## Ti6CrRu5 (space group Immm)
r2SCAN results
field gradient Vzz (Cr): -0.42 ×10²¹ V/m²
field gradient's asymmetry (Cr): 0.02
quadrupole coupling size (Cr): 1.53 MHz
highest NQR line (Cr): 0.765 MHz